Compound & Case & Functional & Remark & Total electron-impact ionization cross section at 50 eV [Å²] & Total electron-impact ionization cross section at 70 eV [Å²] & Total electron-impact ionization cross section at 100 eV [Å²] & Total electron-impact ionization cross section at 200 eV [Å²] & Total electron-impact ionization cross section at 500 eV [Å²] & Total electron-impact ionization cross section at 1000 eV [Å²] \\
\hline
gaseous AlMe(nPr) & name: methyl(propyl)aluminium & binary-encounter-Bethe (BEB) theory on G0W0 levels//ωB97X-D3(BJ) & not checked against measurements & 15.8 & 16.2 & 15.3 & 11.7 & 6.63 & 3.97 \\
gaseous SiCl2(NEt2) & name: dichloro(diethylamido)silicon & binary-encounter-Bethe (BEB) theory on G0W0 levels//ωB97X-D3(BJ) & not checked against measurements & 22.9 & 23.9 & 23.0 & 17.9 & 10.3 & 6.19 \\
gaseous Sc(NH2)(NEtMe)2 & name: amidobis(ethylmethylamido)scandium & binary-encounter-Bethe (BEB) theory on Hartree-Fock orbitals with an ωB97M-V threshold & not checked against measurements & 25.4 & 27.0 & 26.5 & 21.1 & 12.4 & 7.56 \\
gaseous Ru(vtms)(CO)3 & name: tricarbonyl(vinyltrimethylsilane)ruthenium & binary-encounter-Bethe (BEB) theory on G0W0 levels//ωB97X-D3(BJ) & not checked against measurements & 31.6 & 33.6 & 33.0 & 26.5 & 15.8 & 9.61 \\
gaseous ReO(OMe) & name: methoxooxorhenium & binary-encounter-Bethe (BEB) theory on G0W0 levels//ωB97X-D3(BJ) & not checked against measurements & 11.3 & 12.0 & 11.8 & 9.65 & 5.83 & 3.57 \\
gaseous Te(NH2)(OtBu) & name: amido(tert-butoxo)tellurium & binary-encounter-Bethe (BEB) theory on G0W0 levels//ωB97X-D3(BJ) & not checked against measurements & 20.7 & 21.6 & 20.8 & 16.3 & 9.48 & 5.72 \\
gaseous HfO(OH) & name: hydroxooxohafnium & binary-encounter-Bethe (BEB) theory on G0W0 levels//ωB97X-D3(BJ) & not checked against measurements & 8.47 & 8.94 & 8.79 & 7.18 & 4.34 & 2.66 \\
gaseous Ru(PH3) & name: (phosphine)ruthenium & binary-encounter-Bethe (BEB) theory on G0W0 levels//ωB97X-D3(BJ) & not checked against measurements; a species has a lower, rearranged form & 14.1 & 14.2 & 13.3 & 10.2 & 5.83 & 3.50 \\